{"compound": "YVF7", "space_group": "P21/c", "method": "r2SCAN+U", "VBM offset between the two spin channels [eV]": 2.26, "onset of opposite-spin states above the bottom of the conduction band [eV]": 0.76}
{"compound": "MgNi2IrO6", "space_group": "R3", "method": "r2SCAN+U", "VBM offset between the two spin channels [eV]": 0.22, "onset of opposite-spin states above the bottom of the conduction band [eV]": 2.79}
{"compound": "U(BH4)4", "space_group": "Cmcm", "method": "r2SCAN+rVV10", "VBM offset between the two spin channels [eV]": 2.01, "onset of opposite-spin states above the bottom of the conduction band [eV]": 0.99}
{"compound": "Rb2UBr6", "space_group": "P2_1/c", "method": "r2SCAN+U", "VBM offset between the two spin channels [eV]": 0.93, "onset of opposite-spin states above the bottom of the conduction band [eV]": 0.99}
{"compound": "AgNiCrF6", "space_group": "P-31c", "method": "r2SCAN+U", "VBM offset between the two spin channels [eV]": 0.07, "onset of opposite-spin states above the bottom of the conduction band [eV]": 0.43}
{"compound": "NpSe2I12", "space_group": "R-3m", "method": "r2SCAN+rVV10", "VBM offset between the two spin channels [eV]": 0.08, "onset of opposite-spin states above the bottom of the conduction band [eV]": 0.28}
{"compound": "Gd6BCl12", "space_group": "R-3", "method": "r2SCAN+rVV10", "VBM offset between the two spin channels [eV]": 1.14, "onset of opposite-spin states above the bottom of the conduction band [eV]": 0.38}
{"compound": "CoP4O11", "space_group": "P2_1/c", "method": "r2SCAN+U", "VBM offset between the two spin channels [eV]": 0.98, "onset of opposite-spin states above the bottom of the conduction band [eV]": 0.75}
{"compound": "Pb2MnAlO2(BO3)2", "space_group": "P21/c", "method": "r2SCAN+U", "VBM offset between the two spin channels [eV]": 0.97, "onset of opposite-spin states above the bottom of the conduction band [eV]": 0.91}
{"compound": "AlTa4Te6Se2", "space_group": "Imm2", "method": "r2SCAN+rVV10", "VBM offset between the two spin channels [eV]": 0.28, "onset of opposite-spin states above the bottom of the conduction band [eV]": 0.02}
{"compound": "Rb2PaCl6", "space_group": "P-3m1", "method": "r2SCAN+rVV10", "VBM offset between the two spin channels [eV]": 3.05, "onset of opposite-spin states above the bottom of the conduction band [eV]": 0.40}
{"compound": "Cs3CeF6", "space_group": "Fm-3m", "method": "r2SCAN+U", "VBM offset between the two spin channels [eV]": 4.55, "onset of opposite-spin states above the bottom of the conduction band [eV]": 0.02}
{"compound": "Pb4GdSb3O13", "space_group": "R3m", "method": "r²SCAN", "VBM offset between the two spin channels [eV]": 0.11, "onset of opposite-spin states above the bottom of the conduction band [eV]": 0.00}
{"compound": "Li2PuTiF8", "space_group": "I-4", "method": "r2SCAN+U", "VBM offset between the two spin channels [eV]": 4.34, "onset of opposite-spin states above the bottom of the conduction band [eV]": 0.78}
{"compound": "Cs2Ce2NpS6", "space_group": "C2/m", "method": "r2SCAN+rVV10", "VBM offset between the two spin channels [eV]": 1.97, "onset of opposite-spin states above the bottom of the conduction band [eV]": 0.70}
{"compound": "Ca2AlTiO5", "space_group": "Cc", "method": "r2SCAN+U", "VBM offset between the two spin channels [eV]": 2.99, "onset of opposite-spin states above the bottom of the conduction band [eV]": 0.44}
{"compound": "Eu(BH4)2", "space_group": "Pbcn", "method": "r²SCAN", "VBM offset between the two spin channels [eV]": 4.27, "onset of opposite-spin states above the bottom of the conduction band [eV]": 0.57}
{"compound": "Ag2MoCl6", "space_group": "P-1", "method": "r2SCAN+U+rVV10", "VBM offset between the two spin channels [eV]": 0.30, "onset of opposite-spin states above the bottom of the conduction band [eV]": 1.50}
{"compound": "V2O3F", "space_group": "Cmcm", "method": "r2SCAN+U", "VBM offset between the two spin channels [eV]": 1.90, "onset of opposite-spin states above the bottom of the conduction band [eV]": 1.22}
{"compound": "Cs2Ni3F8", "space_group": "C2/m", "method": "r2SCAN+U", "VBM offset between the two spin channels [eV]": 0.12, "onset of opposite-spin states above the bottom of the conduction band [eV]": 0.12}
{"compound": "WP2O7", "space_group": "P2_1", "method": "r2SCAN+U", "VBM offset between the two spin channels [eV]": 2.11, "onset of opposite-spin states above the bottom of the conduction band [eV]": 0.99}
{"compound": "V3O5F", "space_group": "P2/m", "method": "r2SCAN+U", "VBM offset between the two spin channels [eV]": 1.65, "onset of opposite-spin states above the bottom of the conduction band [eV]": 1.28}
{"compound": "Li4YPu3S8", "space_group": "R-3m", "method": "r²SCAN", "VBM offset between the two spin channels [eV]": 1.64, "onset of opposite-spin states above the bottom of the conduction band [eV]": 0.70}
{"compound": "C32H26CuN8O10", "space_group": "P-1", "method": "r2SCAN+rVV10", "VBM offset between the two spin channels [eV]": 0.40, "onset of opposite-spin states above the bottom of the conduction band [eV]": 0.35}